Calculated properties

formula; space group; case; functional; remark; result
Al2BP2As; P3m1; +1% biaxial strain in the (0001) plane, other dimensions held; LDA; -; "strain energy 2.447 meV per atom; average in-plane stress (tensile positive) 2.173 GPa"
GaAlNAs; R3m; +2.4% shear strain between [0001] and [11-20]; PET-MAD-S 1.6 (machine-learned potential); -; "strain energy 1.403 meV per atom; σ_shear 1.199 GPa"
Ga2SeTe2; Cc; -1.5% biaxial strain in the (010) plane, other dimensions held; r2SCAN; -; "strain energy 2.993 meV per atom; average in-plane stress (tensile positive) -1.097 GPa"
Cu2SnS3; Cc; +1% uniaxial strain along [001], other dimensions held; PBEsol; -; "strain energy 0.741 meV per atom; σ_uniaxial (tensile > 0) 1.208 GPa"
orthorhombic Li₂CdGeSe₂Te₂; Fmm2; -1% biaxial strain in the (010) plane; r2SCAN; -; "strain energy 1.062 meV per atom; average in-plane stress (tensile positive) -0.618 GPa"
rhombohedral ordered Ge₀.₅Si₀.₅C; R3m; -0.5% uniaxial strain along [0001]; r2SCAN; -; "strain energy 0.450 meV per atom; σ_uniaxial (tensile > 0) -2.393 GPa"
AgHS; Aem2; +0.75% biaxial strain in the (100) plane; LDA; doubtful: it relaxed to a cell whose proportions differ from the given one's by over 8%; "strain energy 0.098 meV per atom; average in-plane stress (tensile positive) 0.108 GPa"
tetragonal PbO; -; +3% biaxial strain in the (110) plane, other dimensions held; rVV10; -; "strain energy 9.812 meV per atom; average in-plane stress (tensile positive) 2.340 GPa"
tetragonal CsCl₂; I4/mmm; -0.5% uniaxial strain along [100]; PBEsol; -; "strain energy 0.035 meV per atom; σ_uniaxial (tensile > 0) -0.060 GPa"
HgTe; F-43m; +0.5% biaxial strain in the (110) plane; PBEsol+SOC; -; "strain energy 0.313 meV per atom; average in-plane stress (tensile positive) 0.332 GPa"
β-BeO; -; +2% biaxial strain in the (110) plane; PBEsol; -; "strain energy 7.703 meV per atom; average in-plane stress (tensile positive) 8.993 GPa"
SnSi3; Cm; +3% biaxial strain in the (001) plane, other dimensions held; PBEsol; -; "strain energy 22.21 meV per atom; average in-plane stress (tensile positive) 4.790 GPa"